Computed values

Calculations on tetragonal Nb$_{2}$RuCo in P4/mmm with DFT (PBE) yield a density of states within about 0.4 eV of the Fermi energy of 0.955 states/eV per atom and a maximum spin magnetic moment on a single atom of 1.328 Bohr magnetons.
With r2SCAN meta-GGA, we obtain for rhombohedral Hf$_{2}$ZrSnSe$_{8}$ in R3m a density of states within about 0.4 eV of the Fermi energy of 0.290 states/eV per atom.
With SCAN, we obtain for hexagonal Sr$_{2}$Pt$_{5}$Cd$_{5}$ in P$\bar{6}$m2 a density of states within about 0.4 eV of the Fermi energy of 0.389 states/eV per atom.
Calculations on orthorhombic NiSi in Pnma with DFT (PBE) yield a density of states within about 0.4 eV of the Fermi energy of 0.267 states/eV per atom.
Calculations on Cd3S2Te in C2/m with LAK yield a density of states within about 0.4 eV of the Fermi energy of 0.082 states/eV per atom.
With DFT (PBE), we obtain for monoclinic NaCoZr$_{2}$H$_{11}$ in C2/m a density of states within about 0.4 eV of the Fermi energy of 0.156 states/eV per atom.
Calculations on trigonal Ge$_{2}$As$_{2}$Te$_{5}$ in P$\bar{3}$m1 (P$\bar{3}$m1 configuration, 0% heteroatomic pairs) with DFT-LDA yield a density of states within about 0.4 eV of the Fermi energy of 0.394 states/eV per atom.
With DFT (PBE), we obtain for tetragonal SrPdO$_{2}$ in P4/mmm (remark: doubtful) a density of states within about 0.4 eV of the Fermi energy of 0.472 states/eV per atom.
With r2SCAN meta-GGA, we obtain for hexagonal YLuRu$_{6}$C$_{4}$ in P6/mmm ((0001) in-plane biaxial strain of +0.75%) a density of states within about 0.4 eV of the Fermi energy of 0.394 states/eV per atom, a strain energy of 2.220 meV per atom and a mean in-plane stress (negative in compression) of 3.882 GPa.
Calculations on YMn2Ge2C in P4/mmm (spins ferromagnetic) with r2SCAN meta-GGA yield a density of states within about 0.4 eV of the Fermi energy of 0.478 states/eV per atom, a spin polarization near E$_{F}$ of -14.51 % and a maximum spin magnetic moment on a single atom of 2.646 Bohr magnetons.
Calculations on tetragonal Cu$_{15}$Al$_{4}$ in P4/mmm ((001) in-plane biaxial strain of +1.5%) with DFT-LDA yield a density of states within about 0.4 eV of the Fermi energy of 0.301 states/eV per atom, a strain energy of 2.528 meV per atom and a mean in-plane stress (negative in compression) of 2.146 GPa.
Calculations on monoclinic Ti$_{3}$CN$_{2}$ in C2/c with DFT (PBEsol) yield a density of states within about 0.4 eV of the Fermi energy of 0.335 states/eV per atom.
Calculations on orthorhombic Fe$_{3}$CoPt$_{3}$Ni$_{5}$ in Pmmm (strained +2.25% in shear between [001] and [100]) with r2SCAN meta-GGA yield a density of states within about 0.4 eV of the Fermi energy of 0.539 states/eV per atom, a spin polarization near E$_{F}$ of -45.50 % and a maximum spin magnetic moment on a single atom of 3.304 Bohr magnetons.
With DFT (PBE), we obtain for orthorhombic NbW in Cmmm a density of states within about 0.4 eV of the Fermi energy of 0.698 states/eV per atom.
Calculations on orthorhombic HfWO$_{4}$ in Pmn2$_{1}$ ((001) in-plane biaxial strain of +2.4%) with DFT (PBE) yield a density of states within about 0.4 eV of the Fermi energy of 0.417 states/eV per atom, a strain energy of 10.81 meV per atom and a mean in-plane stress (negative in compression) of 5.817 GPa.
Calculations on orthorhombic Ga$_{6}$SbBi$_{5}$ in Pmm2 (+2.4% strain applied along the [100] axis) with SCAN yield a density of states within about 0.4 eV of the Fermi energy of 0.120 states/eV per atom.
Calculations on tetragonal Zn$_{3}$Sb$_{2}$ in P4$_{2}$/nmc with r2SCAN meta-GGA yield a density of states within about 0.4 eV of the Fermi energy of 0.090 states/eV per atom.
Calculations on orthorhombic ThMoB$_{4}$ in Cmmm with r2SCAN+rVV10 yield a density of states within about 0.4 eV of the Fermi energy of 0.329 states/eV per atom.
Calculations on hexagonal Mo$_{2}$Cr$_{2}$CN$_{3}$ in P$\bar{6}$m2 (P$\bar{6}$m2 configuration, 20% heteroatomic pairs) with DFT-LDA yield a density of states within about 0.4 eV of the Fermi energy of 0.523 states/eV per atom.
Calculations on VNbSe4 in Pmma with BLYP yield a density of states within about 0.4 eV of the Fermi energy of 0.558 states/eV per atom, a spin polarization near E$_{F}$ of 53.19 % and a maximum spin magnetic moment on a single atom of 1.448 Bohr magnetons.
Calculations on L12 MnZn3 in Pm-3m (spins alternating (110) planes) with DFT (PBE) yield a density of states within about 0.4 eV of the Fermi energy of 0.447 states/eV per atom, a maximum spin magnetic moment on a single atom of 3.061 Bohr magnetons and an energy difference ΔE with respect to the ferromagnetically initialised state of -31.20 meV per Mn atom. As measured, MnZn3 (α) has an ordered moment of 2.5 μB (for Mn, neutron diffraction).
With PBE+D3(BJ), we obtain for trigonal VMoSe$_{3}$Te in P3m1 a density of states within about 0.4 eV of the Fermi energy of 0.331 states/eV per atom, a spin polarization near E$_{F}$ of -24.28 % and a maximum spin magnetic moment on a single atom of 0.847 Bohr magnetons.
Calculations on rhombohedral Ni$_{4}$Sb$_{3}$S$_{5}$ in R3 (with the lattice vectors of Ni$_{4}$As$_{3}$S$_{5}$) with DFT (PBEsol) yield a density of states within about 0.4 eV of the Fermi energy of 0.477 states/eV per atom.
Calculations on trigonal TaMo$_{2}$N$_{3}$ in P$\bar{3}$m1 ((10$\bar{1}$0) in-plane biaxial strain of -0.75%) with DFT (PBE) yield a density of states within about 0.4 eV of the Fermi energy of 0.410 states/eV per atom.